Simulation summary

- SnFe10Si in C2/m: r2SCAN mean Si-site bond distance (CN = 14) 2.668 Å